formula  space group  system  method  result  observed
SnAlSr  P6̄m2  -  r²SCAN  density 4.409 g/cm³; mean distance to the nearest neighbour 2.959 Å; lattice constant a 4.585 Å; lattice constant c 4.826 Å; mean distance from the Sr site to its 12 nearest neighbours 3.582 Å  -
MoWTi₆C₄  R3m  -  PBEsol  bulk modulus 185 GPa  -
InV₅  Cmmm  -  r²SCAN  volume 14.5 Å³/atom  -
Pb₂Si₃C₄Ge  I4̄m2  -  TM  density of states within about 0.2 eV of the Fermi level 0.140 states/eV per atom  -
orthorhombic SnAg₃  -  +0.75% axial strain in the [010] direction  TM  density of states within about 0.2 eV of the Fermi level 0.249 states/eV per atom  -
In₂YRbF₆  R3  -  PBEsol  mean electron mass 0.58 m_e  -
rutile GeO2  P42/mnm  +2.4% uniaxial strain along [110]  HSE06  theoretical band gap 3.55 eV  unstrained GeO2 (rutile, P42/mnm): optical gap 5.35 eV (direct-allowed transition)
AgNb₂  I4/mmm  -  HSE06  theoretical band gap 0.00 eV  -